Relaxed structures from a DFT study of MgCp2 adsorbed on fluorinated monoclinic HfO2(001), with 7.6 bridging F per nm²

They can include metastable forms and reference structures, such as a clean host or a free molecule. Learned potentials proposed many of the starting structures, and made any amorphous part.

A slab (C10F16H10Hf32MgO56), relaxed in r2SCAN+rVV10 with the first 28 atoms held:
125
Lattice="10.179 0 0 0 10.3684 0 0 0 31" pbc="T T F"
F 4.031 1.17 5
F 9.121 1.17 5
F 4.032 6.354 5
F 9.121 6.354 5
O 4.256 3.743 5.235
O 9.346 3.743 5.235
O 4.256 8.927 5.235
O 9.346 8.927 5.235
F 1.398 0.967 5.609
F 6.487 0.967 5.609
F 1.398 6.151 5.609
F 6.488 6.151 5.609
Hf 3.034 4.912 6.149
Hf 8.123 4.912 6.149
Hf 3.034 10.096 6.149
Hf 8.123 10.096 6.149
Hf 0.001 2.387 6.374
Hf 5.09 2.387 6.374
Hf 0.001 7.572 6.374
Hf 5.09 7.572 6.374
O 1.676 3.53 6.748
O 6.765 3.53 6.748
O 1.676 8.714 6.748
O 6.765 8.714 6.748
O 3.606 1.24 7.465
O 8.695 1.24 7.466
O 3.606 6.424 7.466
O 8.695 6.424 7.465
O 4.038 3.888 7.766
O 9.126 3.887 7.768
O 4.041 9.073 7.77
O 9.123 9.074 7.777
O 0.85 1.597 8.266
O 5.947 1.595 8.264
O 0.854 6.781 8.258
O 5.942 6.784 8.262
Hf 2.461 2.771 8.658
Hf 7.552 2.775 8.667
Hf 2.46 7.959 8.662
Hf 7.543 7.965 8.673
Hf 4.724 0.22 9.119
Hf 9.795 0.227 9.12
Hf 4.704 5.412 9.107
Hf 9.794 5.413 9.107
O 1.265 4.215 9.442
O 6.355 4.215 9.447
O 1.271 9.407 9.442
O 6.371 9.405 9.473
O 3.139 6.509 10.05
O 3.148 1.324 10.05
O 8.224 1.326 10.081
O 8.226 6.513 10.055
O 3.609 3.848 10.332
O 8.702 3.842 10.342
O 3.622 9.03 10.34
O 8.709 9.04 10.369
O 0.393 6.141 10.936
O 5.489 6.141 10.94
O 0.393 0.947 10.959
O 5.492 0.948 10.964
Hf 2.038 4.942 11.273
Hf 7.143 4.949 11.275
Hf 2.052 10.123 11.281
Hf 7.166 10.144 11.339
Hf 4.277 2.393 11.714
Hf 9.364 2.382 11.75
Hf 4.308 7.59 11.726
Hf 9.384 7.59 11.742
O 0.803 3.562 12.119
O 5.895 3.572 12.118
O 0.846 8.721 12.103
O 5.936 8.744 12.127
O 2.699 1.28 12.624
O 2.725 6.462 12.621
O 7.798 6.475 12.636
O 7.778 1.312 12.715
O 3.149 3.929 12.908
O 8.231 3.942 12.912
O 3.174 9.116 12.92
O 8.283 9.143 12.992
O 5.039 1.67 13.634
O 0.009 6.769 13.615
O 5.077 6.839 13.642
O 10.132 1.655 13.661
Hf 1.651 2.784 13.993
Hf 6.721 2.779 13.971
Hf 1.68 7.923 13.983
Hf 6.767 7.963 14.009
Hf 8.804 5.444 14.245
Hf 3.722 5.453 14.232
Hf 3.712 0.269 14.256
Hf 8.856 0.29 14.468
F 5.384 4.255 14.732
F 0.203 9.196 14.702
F 5.325 9.373 14.743
F 0.272 4.218 14.765
O 2.475 1.443 15.149
O 2.524 6.618 15.179
O 7.605 6.615 15.183
O 7.399 1.394 15.272
F 7.82 3.948 15.372
F 2.719 4.004 15.368
F 2.653 9.205 15.372
F 7.689 9.178 15.443
H 0.775 0.507 16.071
H 4.284 2.644 16.267
C 10.044 0.731 16.613
H 0.026 2.96 16.805
H 4.067 0.059 17.053
C 4.765 2.196 17.119
Mg 6.98 1.32 17.202
C 9.811 2.025 17.175
H 9.426 9.078 17.359
C 4.654 0.84 17.521
C 9.399 10.152 17.471
C 5.487 2.89 18.119
H 5.728 3.943 18.108
C 9.011 1.886 18.299
C 8.745 0.478 18.483
C 5.303 0.702 18.774
H 8.696 2.681 18.958
C 5.8 1.97 19.148
H 8.212 0.038 19.314
H 5.369 10.162 19.353
H 6.342 2.193 20.055

A slab (C10F16H10Hf32MgO56), relaxed in r2SCAN+rVV10 with the first 28 atoms held:
125
Lattice="10.179 0 0 0 10.3684 0 0 0 31" pbc="T T F"
F 4.031 1.17 5
F 9.121 1.17 5
F 4.032 6.354 5
F 9.121 6.354 5
O 4.256 3.743 5.235
O 9.346 3.743 5.235
O 4.256 8.927 5.235
O 9.346 8.927 5.235
F 1.398 0.967 5.609
F 6.487 0.967 5.609
F 1.398 6.151 5.609
F 6.488 6.151 5.609
Hf 3.034 4.912 6.149
Hf 8.123 4.912 6.149
Hf 3.034 10.096 6.149
Hf 8.123 10.096 6.149
Hf 0.001 2.387 6.374
Hf 5.09 2.387 6.374
Hf 0.001 7.572 6.374
Hf 5.09 7.572 6.374
O 1.676 3.53 6.748
O 6.765 3.53 6.748
O 1.676 8.714 6.748
O 6.765 8.714 6.748
O 3.606 1.24 7.465
O 8.695 1.24 7.466
O 3.606 6.424 7.466
O 8.695 6.424 7.465
O 4.041 3.889 7.77
O 9.123 3.89 7.778
O 4.038 9.073 7.766
O 9.126 9.071 7.768
O 0.854 1.597 8.257
O 5.942 1.6 8.261
O 0.849 6.782 8.266
O 5.947 6.779 8.264
Hf 2.46 2.775 8.661
Hf 7.543 2.781 8.673
Hf 2.461 7.955 8.658
Hf 7.552 7.959 8.667
Hf 4.704 0.228 9.107
Hf 9.793 0.229 9.107
Hf 4.723 5.405 9.119
Hf 9.795 5.411 9.119
O 1.271 4.223 9.442
O 1.265 9.399 9.442
O 6.355 9.399 9.447
O 6.371 4.221 9.473
O 3.139 1.325 10.049
O 8.225 1.329 10.055
O 3.147 6.508 10.051
O 8.223 6.51 10.08
O 3.622 3.846 10.34
O 3.609 9.032 10.332
O 8.701 9.026 10.341
O 8.709 3.856 10.369
O 0.393 0.957 10.935
O 5.489 0.957 10.94
O 0.392 6.131 10.959
O 5.491 6.133 10.964
Hf 2.052 4.939 11.282
Hf 7.165 4.96 11.339
Hf 2.038 10.126 11.272
Hf 7.142 10.134 11.275
Hf 4.307 2.406 11.725
Hf 9.383 2.406 11.742
Hf 4.276 7.578 11.714
Hf 9.363 7.566 11.749
O 0.846 3.536 12.102
O 5.936 3.558 12.126
O 0.802 8.747 12.118
O 5.894 8.757 12.118
O 2.724 1.278 12.621
O 7.797 1.291 12.636
O 2.698 6.464 12.624
O 7.777 6.497 12.714
O 3.174 3.932 12.92
O 3.147 9.113 12.908
O 8.23 9.126 12.911
O 8.282 3.959 12.992
O 0.008 1.585 13.615
O 5.076 1.653 13.641
O 5.037 6.855 13.634
O 10.13 6.84 13.661
Hf 1.679 2.74 13.982
Hf 6.766 2.777 14.008
Hf 1.649 7.969 13.993
Hf 6.719 7.964 13.97
Hf 3.721 0.269 14.232
Hf 8.803 0.259 14.244
Hf 3.711 5.454 14.259
Hf 8.853 5.475 14.467
F 0.202 4.014 14.7
F 5.324 4.187 14.74
F 5.381 9.437 14.734
F 0.271 9.402 14.765
O 2.472 6.628 15.149
O 2.523 1.434 15.178
O 7.604 1.43 15.183
O 7.39 6.574 15.27
F 2.649 4.021 15.371
F 7.686 3.994 15.443
F 7.818 9.131 15.371
F 2.717 9.188 15.368
H 0.772 5.7 16.073
H 4.269 7.854 16.303
C 10.037 5.917 16.612
H 10.177 8.148 16.805
H 4.017 5.247 17.004
C 4.744 7.372 17.14
Mg 6.956 6.473 17.195
C 9.79 7.209 17.174
H 9.433 3.89 17.354
C 9.396 4.964 17.467
C 4.621 6.003 17.491
C 5.472 8.021 18.166
H 5.722 9.072 18.195
C 8.985 7.062 18.293
C 8.731 5.652 18.475
C 5.269 5.812 18.738
H 8.658 7.855 18.951
C 5.776 7.06 19.16
H 5.325 4.881 19.283
H 8.198 5.206 19.304
H 6.32 7.244 20.075
